Computed values

HfWV2S8 (P2/m) was studied in GGA-PBEsol, where its N(E) within ~0.4 eV of E_F equals 0.649 states/eV per atom.
hexagonal Sb2TlP3 (P-6m2) was studied in MACE-MPA-0 (machine-learned potential) (remark: without LO-TO splitting), where its highest optical phonon frequency at Γ equals 289 cm^-1.
rhombohedral Cr2NbHf2N5 (R3m) ((0001) biaxial strain, ε = -3%) was studied in DFT-LDA (remark: doubtful), where its total magnetic moment per atom equals 0.35 μB per atom.
Within WC, orthorhombic TaZrGe2 (Pmm2) (uniaxial strain ε = -0.8% along [010]) is found to have a N(E) within ~0.2 eV of E_F of 0.502 states/eV per atom.
trigonal Pt2PdCo3 (P3m1) was studied in GGA-PBE, where its N(E) within ~0.2 eV of E_F equals 1.015 states/eV per atom, its DOS spin polarization near E_F equals -62.86 % and its largest local magnetic moment (spin contribution) equals 1.971 Bohr magnetons.
Within GGA-PBEsol, hexagonal TiZrN2 (P-6m2) is found to have a total magnetic moment per atom of 0.11 μB per atom.
trigonal GeSi5C5Sn (P3m1) ((0001) biaxial strain, ε = +0.5%) was studied in PET-OMat-S (machine-learned potential), where its cell volume per atom equals 12.9 Å³/atom.
Within GGA-PBE, a two-dimensional crystal of gallium(II) sulfide (+2.4% equibiaxial in-plane strain) (remark: without LO-TO splitting) is found to have a highest optical phonon frequency at Γ of 341 cm^-1.